With PBE+D3(BJ), we obtain for tungsten tantalum sulfide (W₃TaS₈) in P6̄m2 an enthalpy of formation of -1.0 eV/atom.

With DFT (LDA), we obtain for SnGeO₄ in Cmmm ((001) biaxial strain, ε = +2%) (remark: without LO-TO splitting) a top zone-centre optical mode of 755 cm^-1.